Si, Ni substitutional, charge -2, spin 1, about C3v symmetry, nucleus: Si with 4 Si at 2.35 to 2.36 Å, 6.02 Å from the atom with the most spin, mean of 3 alike; HSE06 (remark: the isotropic part lacks core polarization); ²⁹Si isotropic hyperfine coupling constant -4.24 MHz; ²⁹Si dipolar hyperfine coupling T (A∥ = a_iso + 2T) -0.52 MHz